Computed values

KCu2NbSe4 (Ama2), at 4 GPa
functional: SCAN
remark: doubtful
directionally averaged hole effective mass (harmonic mean): 0.913 m₀